low-density a-InGaZnO$_{4}$ (5.53 g/cm³) with interstitial H, 168-atom sample no. 2 | DD-PBE0 + transition-state theory with r²SCAN prefactors (remark: a learned potential made the glass; the activation energy is too high, to judge by measurements; the highest saddle's energy is only estimated) | activation energy of the defect's diffusivity (charge +1, 100 to 400 °C) 1.36 eV | log10 of the diffusivity's Arrhenius prefactor in cm²/s (charge +1, 100 to 400 °C) -1.0
α-cristobalite SiO2(101) with 4.9 single silanols per nm², reaction O-SiMe2(NMe2)* + NH2 → O-SiMe2(NMeCH2)* + NH3 (hydrogen abstraction by a radical; following O-H* + SiMe2(NMe2)2 → O-SiMe2(NMe2)* + HNMe2; the grafted Si is bonded to one O of the surface), 1.63 nm² cell | RPBE//r²SCAN+rVV10 (remark: not checked against measurements) | adsorption energy before reaction (negative if bound) -0.04 eV | reaction energy (from the separated reactants to the separated products) -0.69 eV | reaction energy (from the separated reactants to the adsorbed products, before desorption) -0.75 eV | desorption energy of the gaseous product 0.06 eV